Simulation summary

r2SCAN run on TiFe4Rh (space group F-43m) finished: mean Ti Bader volume = 10.2 Å^3, mean Fe Bader volume = 12.3 Å^3, mean Rh Bader volume = 18.6 Å^3
r2SCAN+U run on K4U3PuO12 (space group C2/m) finished: mean K Bader volume = 18.5 Å^3, mean U Bader volume = 14.9 Å^3, mean Pu Bader volume = 16.2 Å^3, mean O Bader volume = 15.5 Å^3
r2SCAN+rVV10 run on K2CuCrS4 (space group Fddd) finished: mean K Bader volume = 20.9 Å^3, mean Cu Bader volume = 13.2 Å^3, mean Cr Bader volume = 9.9 Å^3, mean S Bader volume = 30.9 Å^3
r2SCAN run on La2CuGe3 (space group Fmmm) finished: mean La Bader volume = 23.3 Å^3, mean Cu Bader volume = 17.7 Å^3, mean Ge Bader volume = 23.8 Å^3